First-principles data

Q³ α-cristobalite SiO<sub>2</sub>(101) surface (4.9 SiOH nm⁻²), band of the Hf-O stretch of OH bonded to Hf (mixed with the motion of the slab's own bonds; the higher in wavenumber of 2 such; one mode per cell) at the reacting site after the step Hf-O-H* + SiH(NMe2)3 → Hf-O-SiH(NMe2)2* + HNMe2 (earlier: HfCl4 binds at O-H and loses Cl as HCl, then H2O replaces the grafted group's Cl with OH, releasing HCl (three times)), 1.6 nm² cell by rev-vdW-DF2 (remark: not checked against measurements; the product may have lower forms; less sure, as it couples to atoms that were held) -> IR intensity per cell with the field normal to the surface 14 km/mol